Computed values

Calculations on Hf(NO3)4 adsorbed on a full inhibitor layer of butanethiol (bound by BuSH → C4H9S* + ½ H2; 6.1 per nm²), less one molecule per cell, on W(110) (clean surface) (slab cell with a surface area of 1.48 nm²) with r²SCAN+rVV10 (remark: not checked against measurements; the adsorbed precursor is ionized, so this holds only at about one per cell; the reference layer relaxed to a lower form) yield an adsorption energy of the intact molecule, negative when bound of -1.11 eV.
With transition-state theory on rev-vdW-DF2//r²SCAN+rVV10, we obtain for the reaction [C4H10Si]H* + MoCl5 → [C4H10Si]MoCl4* + HCl at a full inhibitor layer of butylsilane (bound by SiH3(nBu) → SiC4H11* + ½ H2; 5.6 per nm²), less one molecule per cell, on pristine TiN(100) (1.78 nm² supercell, gas pressure 10 Pa) (remark: not checked against measurements; a lower path may exist; from a constrained structure, not a true saddle; other bonds change too; the adsorbed precursor is ionized, so this holds only at about one per cell; the true top may be higher; with estimated vibrations) a base-10 logarithm of the per-site net rate in s⁻¹ at 250 °C, assuming no competing reactions of -23.7, a base-10 logarithm of the per-site net rate in s⁻¹ at 400 °C, assuming no competing reactions of -18.9 and a base-10 logarithm of the per-site net rate in s⁻¹ at 550 °C, assuming no competing reactions of -15.9.
With transition-state theory on r²SCAN+rVV10, we obtain for the reaction Ru(dmbd)(CO)3 → Ru(dmbd)(CO)2* + CO (Ru(dmbd)(CO)3 = tricarbonyl(2,3-dimethylbutadiene)ruthenium) on clean a-HfO$_2$ surface (1.19 nm² supercell, gas pressure 10 Pa) (remark: this method missed its lab check on sticking probabilities; a lower path may exist; one patch of a glass that a learned potential made) a base-10 logarithm of the per-site net rate in s⁻¹ at 150 °C, assuming no competing reactions of -3.6, a base-10 logarithm of the per-site net rate in s⁻¹ at 250 °C, assuming no competing reactions of -3.0, a base-10 logarithm of the per-site net rate in s⁻¹ at 350 °C, assuming no competing reactions of -2.9 and a base-10 logarithm of the per-site net rate in s⁻¹ at 450 °C, assuming no competing reactions of -2.9.
Calculations on the reaction Ru(tmm)(CO)3 → Ru(tmm)(CO)2* + CO* (Ru(tmm)(CO)3 = tricarbonyl(trimethylenemethane)ruthenium) at a full inhibitor layer of diethyl disulfide (bound by Et2S2 → 2 C2H5S*; 2.5 per nm²), less one molecule per cell, on Ru(0001) (clean surface) (slab cell with a surface area of 1.57 nm²) with rev-vdW-DF2//r²SCAN+rVV10 (remark: not checked against measurements; from a constrained structure, not a true saddle; the inhibitors move aside, over an unknown barrier) yield a saddle-point energy relative to the isolated reactants of -2.80 eV and an E$_{TS}$(inhibited) − E$_{TS}$(uninhibited), each at its best site of 0.54 eV.
With transition-state theory on ωB97M-V//r²SCAN+rVV10, we obtain for the reaction RuCp2 → Ru(C5H5)* + C5H5* (opening one of the surface's Si-O bonds; RuCp2 = bis(cyclopentadienyl)ruthenium) on low-cristobalite SiO$_2$(101) carrying 4.9 surface-bound Cl per nm² (1.63 nm² supercell, gas pressure 10 Pa) (remark: r2SCAN+rVV10 missed its lab check on sticking probabilities; other bonds change too; the product can fall back, so it assumes a further step that takes 1 s; with estimated vibrations) a base-10 logarithm of the per-site net rate in s⁻¹ at 150 °C, assuming no competing reactions of -74.8, a base-10 logarithm of the per-site net rate in s⁻¹ at 250 °C, assuming no competing reactions of -62.8, a base-10 logarithm of the per-site net rate in s⁻¹ at 350 °C, assuming no competing reactions of -54.7 and a base-10 logarithm of the per-site net rate in s⁻¹ at 450 °C, assuming no competing reactions of -48.8.
With transition-state theory on optB88-vdW//r²SCAN+rVV10, we obtain for the reaction O-H* + Ru(EtCp)2 → O-Ru(EtCp)* + EtCpH (Ru(EtCp)2 = bis(ethylcyclopentadienyl)ruthenium) at a full inhibitor layer of (dimethylamino)trimethylsilane (bound by SiMe3(NMe2) + H* → SiC3H9* + C2H7N; 2.5 per nm²) on amorphous Si$_2$N$_2$O surface terminated with 1.7 NH$_2$, 3.4 OH and 3.4 NH groups per nm² (1.18 nm² supercell, gas pressure 10 Pa) (remark: not checked against measurements; from a constrained structure, not a true saddle; its edge-sharing tetrahedra may be unusually reactive; one patch of a glass that a learned potential made; the final products' energy is unknown; the slab has a lower form; with estimated vibrations) a base-10 logarithm of the per-site net rate in s⁻¹ at 150 °C, assuming no competing reactions of -49.8, a base-10 logarithm of the per-site net rate in s⁻¹ at 250 °C, assuming no competing reactions of -40.6 and a base-10 logarithm of the per-site net rate in s⁻¹ at 350 °C, assuming no competing reactions of -34.3.
With rev-vdW-DF2//r²SCAN+rVV10, we obtain for the reaction Ru(acac)2(CO)2 → C12H13O6Ru* + H* (by C-H scission; Ru(acac)2(CO)2 = bis(acetylacetonato)dicarbonylruthenium) on bare Mo(110) (1.54 nm² cell) (remark: r2SCAN+rVV10 missed its lab check on barriers; a lower path may exist) a saddle-point energy relative to the isolated reactants of -4.42 eV.
With r²SCAN+rVV10, we obtain for the reaction Si-H* + Hf(OtBu)4 → Si-OtBu* + HfH(OtBu)3 (Hf(OtBu)4 = tetrakis(tert-butoxo)hafnium) on 4H-SiC(0001), with one H on each top Si atom (1.56 nm² cell) (remark: on the hexagonally stacked one of this polytype's two terraces) a Si–O separation at the saddle point for the bond that forms of 2.15 Å, a Hf–H separation at the saddle point for the bond that forms of 2.05 Å, a Si–H separation at the saddle point for the bond that breaks of 1.62 Å and a lower bound for the imaginary normal-mode frequency of the first-order saddle point of 98 cm^-1.
Calculations on the reaction O-H* + Mo(NtBu)2(NMe2)2 → O-Mo(NtBu)2(NMe2)* + HNMe2 (Mo(NtBu)2(NMe2)2 = bis(tert-butylimido)bis(dimethylamido)molybdenum) on OH-terminated wz-CoO(0001), 5.7 bridge-bonded OH per nm², a model for cobalt's native oxide (1.40 nm² supercell, gas pressure 10 Pa) with transition-state theory on rev-vdW-DF2//r²SCAN+rVV10 (remark: this method missed its lab check on sticking probabilities; this method nearly closes the oxide's gap) yield a base-10 logarithm of the per-site net rate in s⁻¹ at 150 °C, assuming no competing reactions of 4.2, a base-10 logarithm of the per-site net rate in s⁻¹ at 250 °C, assuming no competing reactions of 4.1, a base-10 logarithm of the per-site net rate in s⁻¹ at 350 °C, assuming no competing reactions of 3.3 and a base-10 logarithm of the per-site net rate in s⁻¹ at 450 °C, assuming no competing reactions of 2.0.
Calculations on the reaction [C4H7O2]* + Ru(tmm)(CO)3 → [C4H7O2]Ru(tmm)(CO)2* + CO (Ru(tmm)(CO)3 = tricarbonyl(trimethylenemethane)ruthenium) at a full inhibitor layer of butanoic acid (bound by nPrCOOH → C4H7O2* + ½ H2; 6.1 per nm²), less one molecule per cell, on Cu(111) (clean surface) (slab cell with a surface area of 1.48 nm²) with rev-vdW-DF2//r²SCAN+rVV10 (remark: not checked against measurements) yield a reaction energy before product desorption, relative to the separated reactants of 1.51 eV.
With rev-vdW-DF2//r²SCAN+rVV10, we obtain for HfCl4 adsorbed on a full inhibitor layer of pyridine (bound by pyridine → C5H4N* + ½ H2; 5.2 per nm²) on distorted cubic TaN(100), bare (slab cell with a surface area of 1.54 nm²) (remark: not checked against measurements; its electronic state is in doubt; the ideal slab's distortion is peculiar to this cell; the reference layer relaxed to a lower form) an adsorption energy of the intact molecule, negative when bound of -0.34 eV.
Calculations on H2 adsorbed on amorphous WO3 with 4.1 OH per nm² (a model of tungsten's native oxide), carrying the product of O-H* + Mo(MeCp)(CO)2(NO) → O-Mo(CO)2(NO)* + MeCpH (1.46 nm² cell, gas at 10 Pa) with transition-state theory on HSE06-D3(BJ)//r²SCAN+rVV10 (remark: not checked against measurements; includes a rearrangement of the surface; one patch of a glass that a learned potential made; the precursor's own reaction is doubtful) yield a log10 θ$_{eq}$ of the intact molecule at 250 °C, neglecting reactions of -7.0.
With transition-state theory on r²SCAN+rVV10, we obtain for the reaction Hf(NMe2)4 → Hf(NMe2)3* + NMe2* (Hf(NMe2)4 = tetrakis(dimethylamido)hafnium) at a full inhibitor layer of aniline (bound by aniline → C6H6N* + H*; 3.6 per nm²) on bare CoSi2(111), ending in a Si-Co-Si trilayer (1.10 nm² cell, gas at 10 Pa) (remark: not checked against measurements; a surface atom is drawn up, over an unknown barrier; from a constrained structure, not a true saddle; with estimated vibrations) an Arrhenius parameter E$_a$ for the rate constant from the adsorbed state at 250 °C of 3.43 eV, a log10 of the forward prefactor in s⁻¹ at 250 °C, with the adsorbed state as the initial state of 7.4, a log10 of the surface reaction rate constant relative to the adsorbed state, k in s⁻¹, T = 250 °C of -25.6 and a decadic logarithm of the reaction probability per incident molecule at 250 °C of -38.5.
Calculations on the reaction N-H* + MoCl5 → N-MoCl4* + HCl on Si(100)-(2×1), with one NH2 and one H on each dimer, and every NH2 on the same side of the row (1.18 nm² cell, gas at 10 Pa) with transition-state theory on HSE06-D3(BJ)//r²SCAN+rVV10 (remark: r2SCAN+rVV10 missed its lab check on sticking probabilities; a higher saddle may lie on the way; the saddle covers only part of the step; the saddle may be that of another motion) yield a decadic logarithm of the reaction probability per incident molecule at 250 °C of 0.0.
Calculations on the reaction O-H* + Hf(NMe2)4 → O-Hf(NMe2)3* + HNMe2 (Hf(NMe2)4 = tetrakis(dimethylamido)hafnium) on hydroxylated (0001) surface of hexagonal La$_2$O$_3$ with 10.0 OH groups per nm² (slab cell with a surface area of 1.20 nm²) with r²SCAN+rVV10 (remark: other bonds change too; the slab has a lower form; the surface has many forms, and lower ones may exist) yield a d_Hf-O (new bond, product state) of 2.01 Å.
Calculations on bis(cyclopentadienyl)cobalt adsorbed on a full inhibitor layer of butanethiol (bound by BuSH → C4H9S* + ½ H2; 6.1 per nm²), less one molecule per cell, on Co(0001) (clean surface) (slab cell with a surface area of 1.47 nm²) with optB88-vdW//r²SCAN+rVV10 (remark: not checked against measurements; its electronic state is in doubt) yield an adsorption energy of the intact molecule, negative when bound of -0.68 eV.
Calculations on bis(ethylcyclopentadienyl)ruthenium adsorbed on a full inhibitor layer of butylphosphonic acid (bound by BuPO3H2 + OH* → PC4H10O3* + H2O; 3.8 per nm²), less one molecule per cell, on Ru(0001) surface covered by disordered RuO$_2$ with 3.8 OH/nm² (Ru native-oxide model) (slab cell with a surface area of 1.57 nm²) with transition-state theory on optB88-vdW//r²SCAN+rVV10 (remark: not checked against measurements; its electronic state is in doubt; one patch of a glass that a learned potential made; the reference layer relaxed to a lower form; with estimated vibrations) yield an activation energy for molecular desorption from the Arrhenius equation at 250 °C of 1.13 eV, a log10[k$_{des}$,mol (s⁻¹)] at 150 °C of 4.7, a log10[k$_{des}$,mol (s⁻¹)] at 250 °C of 7.3 and a log10[k$_{des}$,mol (s⁻¹)] at 350 °C of 9.1.
Calculations on the reaction MoCl5 → MoCl4* + Cl* at a full inhibitor layer of acetylacetone (enol) (bound by Hacac + OH* → C5H7O2* + H2O; 3.0 per nm²) on hydroxylated m-ZrO$_2$($\bar{1}$11) slab carrying 4.5 bridging OH per nm² (1.33 nm² supercell, gas pressure 10 Pa) with transition-state theory on rev-vdW-DF2//r²SCAN+rVV10 (remark: not checked against measurements; from a constrained structure, not a true saddle; the adsorbed precursor is ionized, so this holds only at about one per cell; the inhibitors move aside, over an unknown barrier; the top may be a constrained point on the way into the layer; with estimated vibrations) yield a log10 of the surface reaction rate constant relative to the adsorbed state, k in s⁻¹, T = 400 °C of -1.3.
With optB88-vdW//r²SCAN+rVV10, we obtain for an inhibitor layer of (3-aminopropyl)triethoxysilane (bound by APTES + H* → SiC7H18NO2* + C2H6O) on OH-terminated amorphous Al$_2$O$_3$ (7.2 OH nm⁻²) (slab cell with a surface area of 1.11 nm²) (remark: r2SCAN+rVV10 missed its lab check on layers' densities and losses; one more molecule would fit; one patch of a glass that a learned potential made; the slab has a lower form) a full-layer coverage, until sites run out or further molecules gain over 0.9 eV less than the first of 0.9 molecules per nm².
Calculations on the reaction MoO2Cl2 → MoO2Cl* + Cl* at a full inhibitor layer of pyridine (bound by pyridine → C5H4N* + ½ H2; 4.2 per nm²), less one molecule per cell, on Pt(111) (clean surface) (1.67 nm² supercell, gas pressure 10 Pa) with transition-state theory on r²SCAN+rVV10 (remark: not checked against measurements; the product can fall back, so it assumes a further step that takes 1 s; with estimated vibrations) yield a base-10 logarithm of the per-site net rate in s⁻¹ at 250 °C, assuming no competing reactions of 1.5, a base-10 logarithm of the per-site net rate in s⁻¹ at 400 °C, assuming no competing reactions of 0.1 and a base-10 logarithm of the per-site net rate in s⁻¹ at 550 °C, assuming no competing reactions of -2.3.
Calculations on H2 adsorbed on a full inhibitor layer of butanethiol (bound by BuSH → C4H9S* + H*; 5.1 per nm²) on bare C54-phase TiSi$_2$(001) (1.57 nm² supercell, gas pressure 10 Pa) with transition-state theory on optB88-vdW//r²SCAN+rVV10 (remark: r2SCAN+rVV10 missed its lab check on layers' densities and losses; the slab has a lower form) yield a log10 θ$_{eq}$ of the intact molecule at 250 °C, neglecting reactions of -6.8.
Calculations on HfCl4 adsorbed on a full inhibitor layer of butanethiol (bound by BuSH → C4H9S* + ½ H2; 6.5 per nm²), less one molecule per cell, on pristine NiAl(110) (0.92 nm² supercell, gas pressure 10 Pa) with transition-state theory on rev-vdW-DF2//r²SCAN+rVV10 (remark: not checked against measurements; the reference layer relaxed to a lower form; with estimated vibrations) yield a log10 θ$_{eq}$ of the intact molecule at 250 °C, neglecting reactions of -10.1.
Calculations on the initial uptake of MoCl5 with no inhibitor on bare Mo(110) versus aminated monoclinic HfO2(001), with 3.8 bridging NH2 and 3.8 bridging OH per nm² (precursor supplied at 10 Pa) with transition-state theory on rev-vdW-DF2//r²SCAN+rVV10 (no better than guessing on published processes) (remark: this method missed its lab check on sticking probabilities; first steps on ideal surfaces, not a film's selectivity; the slab has a lower form; this approach missed its lab check on selectivity; uptake on Mo(110) may be too high) yield a log10 of the uptake rate on Mo(110) over that on nitrided HfO2 (250 °C) of 0.0, a log10 of the uptake rate on Mo(110) over that on nitrided HfO2 (400 °C) of 0.0 and a log10 of the uptake rate on Mo(110) over that on nitrided HfO2 (550 °C) of 0.1.
Calculations on the reaction N-H* + Cu(dmap)2 → N-Cu(dmap)* + Hdmap (Cu(dmap)2 = bis(1-dimethylamino-2-propoxo)copper) on a-Si$_3$N$_4$ surface bearing 4.3 NH$_2$ groups and 4.3 NH groups per nm² (2.33 nm² supercell, gas pressure 10 Pa) with transition-state theory on r²SCAN+rVV10 (remark: not checked against measurements; its edge-sharing tetrahedra may be unusually reactive; one patch of a glass that a learned potential made; the slab has a lower form) yield an Arrhenius activation energy for desorption of the gaseous product at 250 °C of 0.93 eV, a log10 of the prefactor of desorption of the gaseous product in s⁻¹ at 250 °C of 19.8 and a decadic logarithm of the rate constant for release of the gaseous product from the surface in s⁻¹ at 250 °C of 10.8.